Computed values

layered hexagonal AlN, (10$\bar{1}$0) surface plane, 14.3 Å thick film by PBE+D3 => ionization potential (IP) 4.58 eV; vs experimental value: AlN (P63mc): ionisation energy = 9.5 eV (air-exposed epitaxial film, unchanged after sputter and anneal, synchrotron ARUPS)